| formula | space group | functional | result |
|---|---|---|---|
| PdRa3NaO6 | R-3c, no. 167 | r2SCAN | magnetic moment per atom 0.09 μ_B/atom |
| Sn4CuRh2 | R-3m, no. 166 | r2SCAN | ħω_p 5.94 eV; square root of the mean-square Fermi velocity 8.58 ×10⁵ m/s; ρ_0λ product 12.2 ×10⁻¹⁶ Ω m²; smallest principal plasma frequency 4.35 eV; Drude plasma energy (maximum over directions) 6.59 eV; ρ_0λ along the best axis 9.87 ×10⁻¹⁶ Ω m² |